First-principles data

r²SCAN run on Zn₅Se₂Te₃ [R3m, No. 160] finished: lowest optical phonon frequency at Γ (imaginary shown as negative) = 32.53 cm^-1
vdW-DF-cx run on NaAlBiH [P63mc] finished: lowest optical phonon frequency at Γ (imaginary shown as negative) = 34.19 cm^-1
PBEsol run on TaNbMo₆ [P4/mmm, No. 123], +2% biaxial strain in the (100) plane finished: lowest optical phonon frequency at Γ (imaginary shown as negative) = 121.6 cm^-1
BEEF-vdW run on Mg₂Pt₆B [Fm3̄m, No. 225] finished: lowest optical phonon frequency at Γ (imaginary shown as negative) = 46.87 cm^-1
MACE-MPA-0 (machine-learned potential) run on Ta₄GaC₂As [P6̄m2, No. 187] finished: lowest optical phonon frequency at Γ (imaginary shown as negative) = 57.01 cm^-1
PBEsol run on YTi2N3 [P-3m1] finished: lowest optical phonon frequency at Γ (imaginary shown as negative) = 164.3 cm^-1
N12 run on BeHg₃Te₄ [P4̄m2, No. 115] finished: lowest optical phonon frequency at Γ (imaginary shown as negative) = 18.91 cm^-1
MACE-MPA-0 (machine-learned potential) run on NbOsP [F-43m] finished: lowest optical phonon frequency at Γ (imaginary shown as negative) = 192.3 cm^-1
PBEsol run on GaPSSe₃ [P1, No. 1], +0.5% biaxial strain in the (001) plane finished: lowest optical phonon frequency at Γ (imaginary shown as negative) = 52.94 cm^-1, ε∞ (isotropic average) = 7.375, directionally averaged long-wavelength refractive index = 2.716
r2SCAN+D3(BJ) run on HgGaSSe [R3m] finished: lowest optical phonon frequency at Γ (imaginary shown as negative) = 10.70 cm^-1
r²SCAN run on TaNb₂SiC₄ [P3m1, No. 156] finished: lowest optical phonon frequency at Γ (imaginary shown as negative) = 72.21 cm^-1
Stillinger-Weber (force field) run on Hg8Se5Te3 [P3m1] finished: lowest optical phonon frequency at Γ (imaginary shown as negative) = 15.15 cm^-1